Simulation summary

| crystal | space group | case | method | remark | result |
|---|---|---|---|---|---|
| ruthenium monosilicide | Pm3̄m | scandium-for-silicon substitution (ScSi), chemical potentials bounded by the elemental phases or spontaneous vacancy formation, competing compounds not considered | r²SCAN | not checked against measurements | solution energy of Sc under Ru-rich conditions, relative to bulk Sc -1.41 eV; solution energy of Sc under Si-rich conditions, relative to bulk Sc -1.14 eV |
| iron | Im3̄m | interstitial chlorine atom (Clᵢ), ferromagnetic, lowest-energy site, Cl referenced to gaseous Cl₂ | PBEsol on rescaled RPBE geometries | not checked against measurements; the small cell strains the interstitial, raising its energy | energy of solution ΔE_sol (ZPE not included) 4.64 eV; solution energy including RPBE zero-point energy 4.69 eV |
| vanadium aluminum carbide | P6₃/mmc | calcium-for-vanadium substitution (Ca(V)) | PBEsol on r²SCAN geometries | not checked against measurements | solution energy of Ca relative to bulk Ca and bulk V 3.49 eV |
| ditantalum nitride | P3̄1m | gallium-for-nitrogen substitution (GaN), most stable of the symmetry-inequivalent sites | optB86b-vdW on r²SCAN geometries | not checked against measurements | dissolution energy of Ga with bulk Ga and N₂ as reference states 6.57 eV |